{"formula": "Na4CuPoO6", "sg": "C2/c", "xc": "HSE06 hybrid DFT", "calculated smallest valence-to-conduction band separation at the same k-point [eV]": 2.30, "bandgap calculated with spin–orbit coupling (SOC) [eV]": 2.32}
{"formula": "A-site-ordered perovskite HoCu3Fe4O12", "sg": "Im-3", "xc": "HSE06 hybrid DFT", "remark": "4f levels left out", "calculated smallest valence-to-conduction band separation at the same k-point [eV]": 2.05}